When monoclinic ScO₂ (C2/m) ((001) biaxial strain, ε = -1.2%) is calculated with HSE, the lattice parameter a is 6.474 Å, the unit-cell edge length b is 3.323 Å, the unit-cell edge length c is 5.809 Å, the crystallographic density Dx is 4.111 g/cm3, the average nearest-neighbour interatomic distance is 1.866 Å and the shortest bond length from O to its first coordination sphere is 1.420 Å.
We ran GGA-PBEsol on Ge4SSe2Te (P2/m) (at 1.5 GPa) and found that its atomic volume is 21.5 Å³ per atom.